Simulation summary

1. a Mo vacancy near the interface of amorphous HfO2 on monolayer MoS2, 3.0 Å into the monolayer MoS2 from interface 1, at a site bonded to 6 S: TASK (remark: one site in one model; a metastable level in HSE06; includes a wider rearrangement of the stack; the carrier is trapped on other atoms nearby; not converged with the cell's size; the same calculation in HSE06 missed its lab check) thermodynamic charge transition level ε(0/-1) relative to the valence band maximum of monolayer MoS2 1.26 eV
2. H at an interstitial site near the interface between the MoS2 monolayer and its amorphous Al2O3 overlayer, 2.4 Å into the amorphous Al2O3 from interface 1, bonded to 1 O at charge +1, bonded to 1 H at charge -1: TASK (remark: one site in one model; one charge is only metastable; its depth differs with its charge; the same calculation in HSE06 missed its lab check) thermodynamic charge transition level ε(+1/0) relative to the valence band maximum of monolayer MoS2 4.39 eV